With HSE06, we obtain for PtAg2Au (space group P4/mmm) a density of states within about 0.4 eV of the Fermi level of 0.257 states/eV per atom and a highest zone-centre vibration of the computed cell of 179.2 cm⁻¹.
With GGA-PBEsol, we obtain for La2PtSi2Ge (space group Pmm2) a density of states within about 0.4 eV of the Fermi level of 0.496 states/eV per atom, a highest zone-centre vibration of the computed cell of 382.4 cm⁻¹ and an energy of mixing from La2PtGe3 and La2PtSi3 in the Pmm2 structure of -9.342 meV/atom.
With WC, we obtain for BaRu2O6 (space group P-31m) a density of states within about 0.4 eV of the Fermi level of 0.587 states/eV per atom.
With HSE06, we obtain for ordered Sn0.25Ge1.75C (space group C2) a density of states within about 0.4 eV of the Fermi level of 0.167 states/eV per atom.